Computed values

crystal; symmetry; theory; remark; energy of mixing from Pd4SiGe3 and Pt4SiGe3 in the I4mm structure [meV/atom]
Pd3PtSiGe3; Imm2; DFT (LDA); doubtful: it includes the strain energy of another functional's geometry; -3.842